Computed values

compound  functional  remark  log10 of the doping limit in cm⁻³
sodium-doped SnS with a dopant concentration of 10^19.55 cm⁻³, grown at 550 °C and anion share 1  HSE (33% exact exchange) defect energies in mass action  in holes, at the solubility limit  19.91
ZnTe, doped with 10^19.5 cm⁻³ Li, grown at 1000 °C with anion share 1  HSE (33% exact exchange) defect energies with mass action  in holes, at the solubility limit  19.73
MoS2, doped with 10^18.5 cm⁻³ P and 10^16.6 cm⁻³ O, grown at 1100 °C with anion share 1 and 10^−4 bar of hydrogen, annealed at 600 °C  Ours   (r2SCAN)  hydrogen from H2 or its compound with the anion, whichever gives it the lower chemical potential; in holes, at the solubility limit  14.49
GeSi alloy (Si content: 25%, Al concentration: 10^19.4/cm³, growth: 850 °C in 10^−1.5 bar hydrogen, post-growth anneal: 650 °C)  Ours   (r2SCAN)  in holes, at the solubility limit  20.63
sodium-doped SnSe with a dopant concentration of 10^19 cm⁻³, grown at 200 °C and anion share 1  Ours   (r2SCAN)  in holes, at the solubility limit  19.57
diamond (C) containing 10^17.4 B atoms/cm³ after growth at 830 °C  HSE (25% exact exchange, 33% in cubic BN) defect energies in mass action  in holes, at the solubility limit  15.64
SiGe alloy (Ge content: 30%, Ga concentration: 10^20/cm³, growth: 900 °C in 10^0 bar hydrogen, post-growth anneal: 725 °C)  VASP (PBEsol with hybrid band edges)  in holes, at the solubility limit  19.95
solid solution of 10 mol% WS2 in MoS2, Ta-doped at a level of 10^20.2 cm⁻³, grown under hydrogen (10^−2 bar, 1100 °C, anion share 0.75) and thermally annealed at 500 °C  Ours   (r2SCAN)  hydrogen from H2 or its compound with the anion, whichever gives it the lower chemical potential; in holes, at the solubility limit  20.86
tantalum-doped WSe2 with a dopant concentration of 10^20.6 cm⁻³, grown at 650 °C and anion share 0.6  Ours   (r2SCAN)  in holes, at the solubility limit  20.64
SnSe with 35% SnS, doped with 10^19.9 cm⁻³ Na, grown at 700 °C with anion share 1  HSE (33% exact exchange) defect energies in mass action  in holes, at the solubility limit  20.16
phosphorus-doped MoTe2 with a dopant concentration of 10^18 cm⁻³, grown at 650 °C and anion share 0.3  VASP (PBEsol)  in holes, at the solubility limit  15.37
zinc-doped GaSb with a dopant concentration of 10^20.53 cm⁻³, grown at 700 °C and anion share 0.5  VASP (PBEsol with hybrid band edges)  in holes, at the solubility limit  20.33
GaAs doped to 10^17 cm⁻³ with beryllium, grown at 650 °C in 10^−1 bar of hydrogen with the anion chemical potential a fraction 0.4 of the way from the anion-poor to the anion-rich limit, and subsequently annealed at 550 °C  HSE (33% exact exchange) defect energies in mass action  in holes, at the solubility limit  19.38
Ge, doped with 10^19.45 cm⁻³ Ga, grown at 700 °C  Ours   (r2SCAN)  in holes, at the solubility limit  20.82
CdTe, doped with 10^18 cm⁻³ As, grown at 420 °C with anion share 0.2  Ours   (r2SCAN)  in holes, at the solubility limit  18.69
MoSe2, doped with 10^18.5 cm⁻³ Nb, grown at 1100 °C with anion share 0.7  VASP (PBEsol with hybrid band edges)  in holes, at the solubility limit  20.77